Computed values

| Formula | Space group | measured | Theory | Remark | Calculated band gap [eV] |
|---|---|---|---|---|---|
| ZnSnAs2 | R3m | ZnSnAs2 (I-42d): band gap = 0.7 eV | HSE | - | 0.00 |
| Na3Tl3CdCl8 | R-3m | - | r²SCAN+rVV10 | - | 3.26 |
| YZn<sub>3</sub>P<sub>3</sub> | P6<sub>3</sub>/mmc, #194 | - | HSE | - | 0.79 |
| KTbMo2O8 | Pbcn | - | HSE | 4f levels left out | 5.02 |